{"formula": "rhombohedral lithium cobalt chromium oxide Li₂CoCrO₄", "sg": "No. 166", "xc": "PBE+U", "magnetic moment [μB/atom]": 0.00}
{"formula": "cubic Mn-Ni-Ru-Ga compound MnNiRuGa", "sg": "No. 216", "xc": "r²SCAN+rVV10", "magnetic moment [μB/atom]": 1.03}
{"formula": "monoclinic EuMoO₄Br", "sg": "No. 12", "xc": "r²SCAN", "remark": "the magnetic order is undecided", "magnetic moment [μB/atom]": 0.00}
{"formula": "monoclinic MnF₂ (manganous fluoride)", "sg": "No. 14", "xc": "r²SCAN+U", "magnetic moment [μB/atom]": 0.00}
{"formula": "monoclinic strontium manganese nickel arsenide SrMn₂NiAs₂", "sg": "No. 13", "xc": "r²SCAN", "magnetic moment [μB/atom]": 0.00}
{"formula": "tetragonal SiTe₂ (silicon ditelluride)", "sg": "No. 137", "xc": "r²SCAN+rVV10", "magnetic moment [μB/atom]": 0.00}
{"formula": "orthorhombic copper manganese oxide CuMnO₃", "sg": "No. 62", "xc": "r²SCAN", "magnetic moment [μB/atom]": 0.40}
{"formula": "tetragonal barium gold fluoride BaAu₂F₈", "sg": "No. 97", "xc": "r²SCAN", "magnetic moment [μB/atom]": 0.00}